DFT results

| crystal | space group | case | functional | remark | result |
|---|---|---|---|---|---|
| Ba-La-Pt compound BaLa2Pt | R-3m, #166 | neutral v(La), 28-atom cell | hybrid DFT (HSE06) | - | electronic DOS in a window of about ±0.4 eV centered on the Fermi energy 1.074 states/eV per atom |
| Mo-Rh-Sn compound MoRh6Sn | P4/mmm, #123 | - | DFT (r2SCAN) | - | electronic DOS in a window of about ±0.4 eV centered on the Fermi energy 0.671 states/eV per atom |
| Cr2GaN MAX phase | - | Ni(Cr), 1 in 16 | DFT (PBEsol) | doubtful: the cells may be in different spin or electronic states, so their differences needn't come from the stated change | electronic DOS in a window of about ±0.4 eV centered on the Fermi energy 0.795 states/eV per atom; degree of spin polarisation around EF 10.91 %; M_tot per cell 7.451 Bohr magnetons; largest single-site spin moment (m_max) 1.260 Bohr magnetons |
| HfRhSi | Pnma | - | DFT (PBEsol) | - | electronic DOS in a window of about ±0.4 eV centered on the Fermi energy 0.609 states/eV per atom |
| La4AsTe3 | Cmmm, #65 | Br(Te) (site 2 of 2), 1 in 12 | DFT (LDA) | - | electronic DOS in a window of about ±0.4 eV centered on the Fermi energy 0.490 states/eV per atom |
| HfZrCSb | P-3m1, #164 | neutral C(i), 32-atom cell | DFT (r2SCAN) | - | electronic DOS in a window of about ±0.4 eV centered on the Fermi energy 0.422 states/eV per atom |
| SrAcFeO4 | I4mm | Sn substituting for Fe, 1 in 5 | DFT (PBEsol) | - | electronic DOS in a window of about ±0.4 eV centered on the Fermi energy 0.274 states/eV per atom; degree of spin polarisation around EF -57.96 %; M_tot per cell 15.07 Bohr magnetons; largest single-site spin moment (m_max) 3.030 Bohr magnetons |
| Mg-La-Zn compound Mg3La2Zn3 | R3m, #160 | - | HSEsol | - | electronic DOS in a window of about ±0.4 eV centered on the Fermi energy 0.354 states/eV per atom |
| Nb-Ru-Co-Ag compound NbRuCoAg | Pmmm, #47 | Pt(Ru), 25% Pt | vdW-DF-cx | - | electronic DOS in a window of about ±0.4 eV centered on the Fermi energy 0.742 states/eV per atom; M_tot per cell 0.936 Bohr magnetons; largest single-site spin moment (m_max) 0.272 Bohr magnetons |
| zirconium titanium nitride (ZrTi2N3) | P-3m1, #164 | Pb(Zr), 1 in 8 | hybrid DFT (HSE06) | - | electronic DOS in a window of about ±0.4 eV centered on the Fermi energy 0.297 states/eV per atom |
| Ti-W-Cu compound Ti3WCu2 | P4/mmm, #123 | Pd(Cu), 12.5% Pd | DFT (PBEsol) | - | electronic DOS in a window of about ±0.4 eV centered on the Fermi energy 1.092 states/eV per atom |
| alpha-protactinium metal | - | Sc(Pa), 1 in 32 | DFT (PBEsol) | - | electronic DOS in a window of about ±0.4 eV centered on the Fermi energy 2.302 states/eV per atom |
| Cd3SnS2TeSe | Pmm2 | - | vdW-DF-C09 | - | electronic DOS in a window of about ±0.4 eV centered on the Fermi energy 0.150 states/eV per atom |
| NbSi4C5 | I-4m2 | Ge substituting for C (site 2 of 3), 1 in 25 | r2SCAN+SOC | - | electronic DOS in a window of about ±0.4 eV centered on the Fermi energy 0.283 states/eV per atom |
| Mg-Pd-Sn compound Mg5Pd6Sn | P2/m, #10 | - | r2SCAN+rVV10 | - | electronic DOS in a window of about ±0.4 eV centered on the Fermi energy 0.367 states/eV per atom |
| LaZnIn | P63mc | - | DFT (LDA) | - | electronic DOS in a window of about ±0.4 eV centered on the Fermi energy 0.362 states/eV per atom |
| V-Ru compound V3Ru | Fm-3m, #225 | neutral Va(Ru), 32-atom cell | MS0 | - | electronic DOS in a window of about ±0.4 eV centered on the Fermi energy 0.890 states/eV per atom |
| MnAl | Pm-3m | Re substituting for Al, 1 in 16 | HISS | - | electronic DOS in a window of about ±0.4 eV centered on the Fermi energy 0.299 states/eV per atom; degree of spin polarisation around EF -14.24 %; largest single-site spin moment (m_max) 4.105 Bohr magnetons |
| Ti3Sn | Pm-3m | - | r2SCAN+SOC | - | electronic DOS in a window of about ±0.4 eV centered on the Fermi energy 1.305 states/eV per atom |
| TaMoS2Te2 | P3m1, #156 | Se(S) (site 2 of 4), 1 in 12 | r2SCAN+rVV10 | - | electronic DOS in a window of about ±0.4 eV centered on the Fermi energy 0.397 states/eV per atom; degree of spin polarisation around EF -10.92 %; M_tot per cell 4.278 Bohr magnetons; largest single-site spin moment (m_max) 0.344 Bohr magnetons |
| TiMo2Pt | P42/mmc | - | hybrid DFT (HSE06) | - | electronic DOS in a window of about ±0.4 eV centered on the Fermi energy 0.906 states/eV per atom |
| Os3O6BrCl5 | Fmm2, #42 | - | vdW-DF-cx | doubtful: the average over energy may be far from the value at the Fermi level itself, and can even change the other way | electronic DOS in a window of about ±0.4 eV centered on the Fermi energy 0.655 states/eV per atom |
| zirconium vanadium selenide (Zr2VSe6) | C2/m, #12 | - | HSE06+D3(BJ) | doubtful: the cells may be in different spin or electronic states, so their differences needn't come from the stated change | electronic DOS in a window of about ±0.4 eV centered on the Fermi energy 0.105 states/eV per atom; degree of spin polarisation around EF 51.74 %; largest single-site spin moment (m_max) 1.183 Bohr magnetons |
| titanium vanadium oxide (Ti4VO8) | C2/m, #12 | neutral Va(O) (next to 2 Ti and 1 V), 26-atom cell | GAM | - | electronic DOS in a window of about ±0.4 eV centered on the Fermi energy 0.431 states/eV per atom; degree of spin polarisation around EF 12.69 %; M_tot per cell 4.677 Bohr magnetons; largest single-site spin moment (m_max) 2.003 Bohr magnetons |
| Ti5Nb3CN7 | Cm, #8 | Bi(Ti) (site 3 of 4), 1 in 10 | r2SCAN+SOC | - | electronic DOS in a window of about ±0.4 eV centered on the Fermi energy 0.376 states/eV per atom |
| Mg4IrPdGe2 | P-6m2 | - | DFT (PBEsol) | - | electronic DOS in a window of about ±0.4 eV centered on the Fermi energy 0.205 states/eV per atom |
| tantalum(IV) selenide | Cm, #8 | I(Se) (site 1 of 2), 1 in 24 | N12 | - | electronic DOS in a window of about ±0.4 eV centered on the Fermi energy 0.563 states/eV per atom |
| L12 Ni3In | - | - | hybrid DFT (HSE06) | - | electronic DOS in a window of about ±0.4 eV centered on the Fermi energy 0.329 states/eV per atom; degree of spin polarisation around EF -13.03 %; largest single-site spin moment (m_max) 0.569 Bohr magnetons |
| Ti-Au-Al compound TiAuAl2 | P4/mmm, #123 | - | v2-sregTM | - | electronic DOS in a window of about ±0.4 eV centered on the Fermi energy 0.474 states/eV per atom |
| chromium carbide (Cr23C6) | Fm-3m, #225 | Mn(Cr) (3-fold site), 1 in 23 | hybrid DFT (HSE06) | - | electronic DOS in a window of about ±0.4 eV centered on the Fermi energy 0.509 states/eV per atom |
| Nb-Ir compound NbIr | Pmma, #51 | Ti(Nb) (site 2 of 2), 1 in 12 | OFR2 | - | electronic DOS in a window of about ±0.4 eV centered on the Fermi energy 0.860 states/eV per atom |
| magnesium lanthanum zinc silicide (MgLa2Zn4Si3) | C222, #21 | - | vdW-DF3-opt2 | - | electronic DOS in a window of about ±0.4 eV centered on the Fermi energy 0.327 states/eV per atom |